## reaction chain-C6* → 2 CCC* on Ni/Si-terminated NiSi(111), chain-C6: a chain of bare carbon atoms
harmonic transition-state theory on RPBE//rev-vdW-DF2 results
remark: the surface itself rearranges; the barrier may be too low, as DFT didn't follow the whole path
log10 of the forward rate coefficient in s⁻¹ at 200 °C: -2.3
log10 of the forward rate coefficient in s⁻¹ at 300 °C: 0.5
log10 of the forward rate coefficient in s⁻¹ at 400 °C: 2.4
300 °C reverse rate constant per site at unit coverages, log10(k/s⁻¹): -4.7

## reaction Ru(C6H6)(chd)* → Ru(cyclo[CH2CHCHCHCHCH])(C6H6)* + H* on Ru(0001) precovered with 7.5 H per nm², 1.59 nm² cell, chd: 1,3-cyclohexadiene
harmonic transition-state theory on rev-vdW-DF2 results
remark: this method missed its lab check on clean surfaces' barriers; may be too fast, as any rise to the separated fragments isn't counted
log10 of the forward rate coefficient in s⁻¹ at 200 °C: 1.1
log10 of the forward rate coefficient in s⁻¹ at 300 °C: 3.1
log10 of the forward rate coefficient in s⁻¹ at 400 °C: 4.6

## splitting of chemisorbed HCHO into adsorbed CH2 and an oxygen adatom on Si-terminated MoSi2(112) with the tetragonal structure
harmonic transition-state theory on rev-vdW-DF2 results
remark: this method missed its lab check on barriers; the surface itself rearranges
log10 of the forward rate coefficient in s⁻¹ at 200 °C: 4.6
log10 of the forward rate coefficient in s⁻¹ at 300 °C: 6.1
log10 of the forward rate coefficient in s⁻¹ at 400 °C: 7.2
300 °C reverse rate constant per site at unit coverages, log10(k/s⁻¹): -1.5
base-10 logarithm of the reactive sticking coefficient at 300 °C: 0.0

## elementary step Mo(HBr)(NH2)Br2* → Mo(NH2)Br2* + HBr* on the Mo/N termination of β-Mo2N(001)
harmonic transition-state theory on RPBE//rev-vdW-DF2 results
log10 of the forward rate coefficient in s⁻¹ at 200 °C: 8.7
log10 of the forward rate coefficient in s⁻¹ at 300 °C: 9.5
log10 of the forward rate coefficient in s⁻¹ at 400 °C: 10.1
300 °C reverse rate constant per site at unit coverages, log10(k/s⁻¹): 9.7

## elementary step MoOF* → MoF* + O* on N-covered Mo(110) with 7.1 preadsorbed N atoms per nm², simulation cell of 1.12 nm² in the surface plane
harmonic transition-state theory on r²SCAN+rVV10//rev-vdW-DF2 results
remark: the same calculation in rev-vdW-DF2 missed its lab check on clean surfaces' barriers; the layer rearranges into a higher form than its reference, and a lower one may exist; the barrier may be too high, as the path starts above the reactants' lowest state; the saddle has no imaginary mode on a rigid slab
log10 of the forward rate coefficient in s⁻¹ at 200 °C: 8.3
log10 of the forward rate coefficient in s⁻¹ at 300 °C: 9.0
log10 of the forward rate coefficient in s⁻¹ at 400 °C: 9.5
300 °C reverse rate constant per site at unit coverages, log10(k/s⁻¹): 4.3

## reaction AlH(CH3)2* → AlH(CH3)* + CH3* on Al/Ni-terminated NiAl(110) precovered with 8.5 CO per nm², simulation cell of 0.94 nm² in the surface plane
harmonic transition-state theory on rev-vdW-DF2 results
remark: this method missed its lab check on clean surfaces' barriers
log10 of the forward rate coefficient in s⁻¹ at 200 °C: 6.7
log10 of the forward rate coefficient in s⁻¹ at 300 °C: 7.7
log10 of the forward rate coefficient in s⁻¹ at 400 °C: 8.4

## surface dissociation step Al(CH3)2Cl2* + * → Al(CH3)2Cl* + Cl* on Al/Ir-terminated IrAl(110)
harmonic transition-state theory on RPBE//rev-vdW-DF2 results
log10 of the forward rate coefficient in s⁻¹ at 200 °C: 10.3
log10 of the forward rate coefficient in s⁻¹ at 300 °C: 10.7
log10 of the forward rate coefficient in s⁻¹ at 400 °C: 11.0
300 °C reverse rate constant per site at unit coverages, log10(k/s⁻¹): 3.9

## the reaction RhHF5* → RhF5* + H* on Rh(111)
harmonic transition-state theory on rev-vdW-DF2 results
remark: this method missed its lab check on barriers
log10 of the forward rate coefficient in s⁻¹ at 200 °C: 12.7
log10 of the forward rate coefficient in s⁻¹ at 300 °C: 12.8
log10 of the forward rate coefficient in s⁻¹ at 400 °C: 12.8
300 °C reverse rate constant per site at unit coverages, log10(k/s⁻¹): 4.7